Simulation summary

r2SCAN meta-GGA predicts that alpha-WB (space group I4$_{1}$/amd, #141) has a ΔE$_{ads}$(H$_{2}$O) at the r²SCAN level of -0.75 eV.

r2SCAN meta-GGA predicts that a (100)-oriented surface of murdochite-type Ni$_{6}$MnO$_{8}$ has a ΔE$_{ads}$(H$_{2}$O) at the r²SCAN level of -0.75 eV.